LaPtSn [P-62m] by PBEsol with the coupling to phonons → γ 2.17 mJ/(mol K²)
Ba2AgGa [Amm2, orthorhombic] by PBEsol with the coupling to phonons → γ 13.52 mJ/(mol K²)